DFT results

Mn2PtNi5 [P4/mmm]
functional: r2SCAN
lattice constant a: 3.635 Å
lattice constant c: 7.201 Å

FeNbO2Se2 [P2/m]
functional: rev-vdW-DF2
lattice constant a: 5.410 Å
lattice constant b: 3.160 Å
lattice constant c: 5.701 Å
density: 5.785 g/cm³
mean distance to the nearest neighbour: 2.159 Å
β of the conventional cell: 94.13 °